Computed values

Task: estimate the r²SCAN-D4//ωB97X-D3(BJ) result for the gas-phase insertion SiH(CH3)3 + GeH2 → CH3Si(CH3)2GeH3 (remark: the same calculation in ωB97M-V missed its lab check on activation energies; a lower saddle may exist).
Answer: singlet TS enthalpy relative to isolated reactants (T = 298 K) -59.7 kJ mol⁻¹

Task: estimate the PBE0-D3(BJ)//ωB97X-D3(BJ) result for the gas-phase silylation MoCp2Cl2 + SiH4 → Mo(SiH3)CpCl2 + CpH (remark: not checked against measurements).
Answer: enthalpy barrier at 298 K with respect to the free reactants on the triplet potential energy surface 161.6 kJ mol⁻¹

Task: estimate the PW6B95-D3(BJ)//ωB97X-D3(BJ) result for the homogeneous gas-phase protolytic reaction between Ti(OH)3Cl and H2O producing Ti(OH)4 and HCl (remark: the same calculation in ωB97M-V missed its lab check on activation energies; the saddle lies below the separated products).
Answer: singlet TS enthalpy relative to isolated reactants (T = 298 K) 22.4 kJ mol⁻¹

Q: What does CCSD(T)//ωB97X-D3(BJ) give for the gas-phase oxidative addition IrCp + HI → IrHCpI (remark: the same calculation in ωB97M-V missed its lab check on activation energies; strong spin-orbit coupling is left out; its basis overbinds saddles with such heavy atoms, so the barrier is probably too low)?
A: The enthalpy barrier at 298 K with respect to the free reactants on the triplet potential energy surface is -116.8 kJ mol⁻¹.

Q: What does r²SCAN-D4//ωB97X-D3(BJ) give for the homogeneous gas-phase protolytic reaction between MoOCl4 and CH3CH2OH producing MoO(CH3CH2O)Cl3 and HCl (remark: the same calculation in ωB97M-V missed its lab check on activation energies)?
A: The singlet TS enthalpy relative to isolated reactants (T = 298 K) is -15.2 kJ mol⁻¹.

Q: What does PBE0-D3(BJ)//ωB97X-D3(BJ) give for the gas-phase ligand exchange NbH3Cp2 + Zn(C2H5)2 → NbH2(C2H5)Cp2 + ZnH(C2H5) (remark: not checked against measurements)?
A: The singlet TS enthalpy relative to isolated reactants (T = 298 K) is 126.9 kJ mol⁻¹.

Q: What does CCSD(T)//ωB97X-D3(BJ) give for the gas-phase protolysis AlH(CH3)2 + CH3SH → AlH(CH3S)(CH3) + CH4 (remark: the same calculation in ωB97M-V missed its lab check on activation energies)?
A: The singlet TS enthalpy relative to isolated reactants (T = 298 K) is 17.5 kJ mol⁻¹.

Task: estimate the PBE0-D3(BJ)//ωB97X-D3(BJ) result for the ligand redistribution InF3(g) + GeH4(g) → InHF2(g) + GeH3F(g) (remark: not checked against measurements).
Answer: singlet TS enthalpy relative to isolated reactants (T = 298 K) 7.5 kJ mol⁻¹

Q: What does CCSD(T)//ωB97X-D3(BJ) give for the ligand redistribution RuOF4(g) + AlH(CH3)2(g) → RuH(O)F3(g) + Al(CH3)2F(g) (remark: not checked against measurements; a far lower saddle may exist; its basis overbinds saddles with such heavy atoms, so the barrier is probably too low)?
A: The singlet TS enthalpy relative to isolated reactants (T = 298 K) is -41.2 kJ mol⁻¹.

Task: estimate the ωB97M-V//ωB97X-D3(BJ) result for the gas-phase abstraction Ru(EtCp)2 + F → Ru(cyclo[C(CHCH3)CHCHCHCH])(EtCp) + HF (remark: this method missed its lab check on activation energies).
Answer: enthalpy barrier at 298 K with respect to the free reactants on the doublet potential energy surface -120.9 kJ mol⁻¹

Task: estimate the PBE0-D3(BJ)//ωB97X-D3(BJ) result for the gas-phase protolysis SiH3N(CH3)2 + CH3CH(CH3)OH → SiH2(N(CH3)2)(OCH(CH3)2) + H2 (remark: the same calculation in ωB97M-V missed its lab check on activation energies).
Answer: singlet TS enthalpy relative to isolated reactants (T = 298 K) 98.6 kJ mol⁻¹

Q: What does r²SCAN-D4//ωB97X-D3(BJ) give for the gas-phase oxidative addition Ir(MeCp) + H2S → IrH(MeCp)(SH) (remark: the same calculation in ωB97M-V missed its lab check on activation energies; strong spin-orbit coupling is left out)?
A: The enthalpy barrier at 298 K with respect to the free reactants on the triplet potential energy surface is -152.8 kJ mol⁻¹.

Task: estimate the PBE0-D3(BJ)//ωB97X-D3(BJ) result for the homogeneous gas-phase protolytic reaction between SiBr3Cl and HCl producing SiBr2Cl2 and HBr (remark: the same calculation in ωB97M-V missed its lab check on activation energies).
Answer: singlet TS enthalpy relative to isolated reactants (T = 298 K) 145.3 kJ mol⁻¹

Task: estimate the PBE0-D3(BJ)//ωB97X-D3(BJ) result for the gas-phase ligand exchange Pt(MeCp)(CH3)3 + SiH(CH3)3 → PtH(MeCp)(CH3)2 + Si(CH3)4 (remark: not checked against measurements; part of the path wasn't followed, so the barrier may be higher; a far lower saddle may exist).
Answer: singlet TS enthalpy relative to isolated reactants (T = 298 K) 161.7 kJ mol⁻¹

Task: estimate the PW6B95-D3(BJ)//ωB97X-D3(BJ) result for the gas-phase reaction of Al(CH3CH(CH3)O)(CH3)F with HF to form Al(CH3CH(CH3)O)F2 and CH4 (remark: the same calculation in ωB97M-V missed its lab check on activation energies).
Answer: singlet TS enthalpy relative to isolated reactants (T = 298 K) -17.2 kJ mol⁻¹

Task: estimate the PW6B95-D3(BJ)//ωB97X-D3(BJ) result for the ligand redistribution MoCl4(g) + GeH4(g) → MoHCl3(g) + GeH3Cl(g) (remark: not checked against measurements).
Answer: enthalpy barrier at 298 K with respect to the free reactants on the triplet potential energy surface 98.5 kJ mol⁻¹

Q: What does ωB97M-V//ωB97X-D3(BJ) give for the gas-phase protolysis Ta((CH3)3CN)(N(CH3)2)3 + CH3OH → Ta((CH3)3CN)(N(CH3)2)2(CH3O) + HN(CH3)2 (remark: this method missed its lab check on activation energies)?
A: The singlet TS enthalpy relative to isolated reactants (T = 298 K) is -25.3 kJ mol⁻¹.

Q: What does ωB97M-V//ωB97X-D3(BJ) give for the ligand redistribution Co(CH2CHCH2)(CO)3(g) + SiH2I2(g) → CoI(CO)3(g) + SiH2ICH2CHCH2(g) (remark: not checked against measurements)?
A: The enthalpy barrier at 298 K with respect to the free reactants on the triplet potential energy surface is 102.5 kJ mol⁻¹.

Task: estimate the r²SCAN-D4//ωB97X-D3(BJ) result for the gas-phase abstraction Ru(acac)2(CO)2 + CH3 → Ru(CH3C(O)CHC(CH2)O)(acac)(CO)2 + CH4 (acac: acetylacetonate) (remark: the same calculation in ωB97M-V missed its lab check on activation energies).
Answer: enthalpy barrier at 298 K with respect to the free reactants on the doublet potential energy surface 19.6 kJ mol⁻¹

Task: estimate the ωB97M-V//ωB97X-D3(BJ) result for the ligand redistribution SiH3N(CH3)2(g) + SiCl(CH3)3(g) → SiH2ClN(CH3)2(g) + SiH(CH3)3(g) (remark: not checked against measurements).
Answer: singlet TS enthalpy relative to isolated reactants (T = 298 K) 158.2 kJ mol⁻¹

Task: estimate the PW6B95-D3(BJ)//ωB97X-D3(BJ) result for the gas-phase abstraction Ru(acac)3 + H → Ru(CH3C(O)CHC(CH2)O)(acac)2 + H2 (acac: acetylacetonate) (remark: the same calculation in ωB97M-V missed its lab check on activation energies).
Answer: enthalpy barrier at 298 K with respect to the free reactants on the triplet potential energy surface 17.1 kJ mol⁻¹

Q: What does PW6B95-D3(BJ)//ωB97X-D3(BJ) give for the gas-phase protolysis Hf(OH)3I + H2O → Hf(OH)4 + HI (remark: the same calculation in ωB97M-V missed its lab check on activation energies; the saddle lies below the separated products)?
A: The singlet TS enthalpy relative to isolated reactants (T = 298 K) is 21.4 kJ mol⁻¹.

Q: What does ωB97M-V//ωB97X-D3(BJ) give for the gas-phase abstraction Rh(C2H4)2(acac) + NH2 → Rh(CH3C(O)CHC(CH2)O)(C2H4)2 + NH3 (acac: acetylacetonate) (remark: this method missed its lab check on activation energies)?
A: The enthalpy barrier at 298 K with respect to the free reactants on the doublet potential energy surface is 27.8 kJ mol⁻¹.

Q: What does ωB97M-V//ωB97X-D3(BJ) give for gas-phase protolytic ligand exchange between AlH(CH3)2 and CH3CH(CH3)OH forming Al(CH3CH(CH3)O)(CH3)2 and H2 (remark: this method missed its lab check on activation energies)?
A: The singlet TS enthalpy relative to isolated reactants (T = 298 K) is -37.3 kJ mol⁻¹.